{"compound": "Zn4Al2Te5", "space_group": "I41/amd, no. 141", "system": "(102) face", "method": "r2SCAN+rVV10", "surface energy per unit area [J/m^2]": 0.55}